[r²SCAN + spin-orbit coupling] LiBa2AlS4 (space group P21/m), electrons: S at carrier concentration 1e+18 cm⁻³ and T = 900 K = -557 μV/K, S at carrier concentration 1e+19 cm⁻³ and T = 900 K = -360 μV/K, S at carrier concentration 1e+20 cm⁻³ and T = 900 K = -175 μV/K